Simulation summary

YAlS3 (Ama2) was studied in r2SCAN, where its net magnetic moment μ equals 0.00 μ_B/atom.

orthorhombic CaTi₅O₁₁ (Pnma) was studied in r2SCAN, where its net magnetic moment μ equals 0.00 μ_B/atom.

Within r2SCAN, orthorhombic aluminium arsenide (Cmcm) is found to have a net magnetic moment μ of 0.00 μ_B/atom.

EuGe2-type CaSi2 (P-3m1) was studied in rev-vdW-DF2, where its net magnetic moment μ equals 0.00 μ_B/atom.

Within r2SCAN, triclinic Cr₆O₁₁ (P1̄) is found to have a net magnetic moment μ of 0.82 μ_B/atom.

orthorhombic cobalt arsenide sulfide (Pmn2₁) was studied in r2SCAN, where its net magnetic moment μ equals 0.00 μ_B/atom.

Within r2SCAN, hexagonal La₂Zn₆Ge₃ (P6̄2m) is found to have a net magnetic moment μ of 0.00 μ_B/atom.

Within r²SCAN+rVV10, PaSc (P-6m2) is found to have a net magnetic moment μ of 0.00 μ_B/atom.

triclinic Rb₂Sb₄S₇ (P1̄) was studied in r²SCAN+rVV10, where its net magnetic moment μ equals 0.00 μ_B/atom.

Within r2SCAN, orthorhombic Sr₂Mn₂O₅ (Pbam) is found to have a net magnetic moment μ of 0.00 μ_B/atom.

Ce2Pt8B (Amm2) was studied in r2SCAN (remark: the magnetic order is undecided), where its net magnetic moment μ equals 0.15 μ_B/atom.

orthorhombic Pr₃PS₂ (Immm) was studied in r2SCAN (remark: 4f moments left out), where its net magnetic moment μ equals 0.00 μ_B/atom.